Simulation summary

[WC] V2MoRe [F-43m]: density of states within about 0.2 eV of the Fermi level = 0.491 states/eV per atom, mean Fermi velocity = 5.679 10⁵ m/s
[hybrid DFT (HSE06)] Zr2N2Se [P63/mmc], -0.5% biaxial strain in the (0001) plane: volume = 15.0 Å³ per atom
[hybrid DFT (HSE06)] 3R-CuInO2: lowest optical phonon at the zone centre (negative if imaginary) = 125.9 cm⁻¹
[DFT-PBEsol] monoclinic Y2O3 [C2/m]: lowest optical phonon at the zone centre (negative if imaginary) = 90.35 cm⁻¹
[MACE-MPA-0 (machine-learned potential)] HfNb2C3 [P-3m1]: formation energy = -0.51 eV per atom
[WC] MgYAlPb2 [P3m1]: formation energy = -0.20 eV per atom
[DSH] half-Heusler TiPtGe [F-43m]: calculated band gap = 1.35 eV
[DFT (r2SCAN)] SrCaPt2Ga4 [Amm2]: volume = 20.5 Å³ per atom
[DFT-PBEsol] CsAgMgTe2 [I-4m2], +3% uniaxial strain along [100], other dimensions held: lowest optical phonon at the zone centre (negative if imaginary) = 40.98 cm⁻¹, mean electronic relative permittivity = 6.252, long-wavelength refractive index (mean over directions) = 2.500
[hybrid DFT (HSE06)] ordered LaInTe0.5Se1.5 [Pm] (remark: doubtful: the gap is so narrow that the bands may be inverted): electron effective mass = 0.46 electron masses
[hybrid DFT (HSE06)] Sr2Ca4TeSe5 [C2], +2.25% shear strain between [100] and [010]: calculated smallest direct gap = 3.375 eV, energy relative to the unstrained cell = 1.352 meV/atom, shear stress = 0.669 GPa
[PET-OMat-S+D3(BJ) (machine-learned potential)] Ga2Al2BAs5 [R3m], +1.5% biaxial strain in the (10-10) plane, other dimensions held: energy relative to the unstrained cell = 5.441 meV/atom, mean in-plane stress, positive in tension = 2.658 GPa
[PET-OMAD-S (machine-learned potential)] ordered Mg0.8Zn0.2O [R-3m], -1.6% biaxial strain in the (0001) plane: mean lattice thermal conductivity at 300 K = 14.96 W/(m K), lattice thermal conductivity across the c axis at 300 K = 18.42 W/(m K), lattice thermal conductivity along the c axis at 300 K = 8.030 W/(m K), mean lattice thermal conductivity at 300 K with a single isotope of each element = 15.93 W/(m K)
[AM05] beta-CuCNS [P6_3mc], +5.4% shear strain between [0001] and [1-100]: mean electronic relative permittivity = 4.785, long-wavelength refractive index (mean over directions) = 2.188
[DFT (r2SCAN)] SnZrPb2O7 [C2]: calculated smallest direct gap = 1.101 eV
[DFT (r2SCAN)] Ti2VMoC4 [R3m]: volume = 9.9 Å³ per atom